Q: What does r2SCAN with spin-orbit coupling give for Au₃TlGe (P4mm)?
A: The average spin splitting at the Fermi level (r2SCAN) is 140 meV.

Task: estimate the r2SCAN with spin-orbit coupling result for Pb₂NbMoSe₄ (Pmm2).
Answer: average spin splitting at the Fermi level (r2SCAN) 52 meV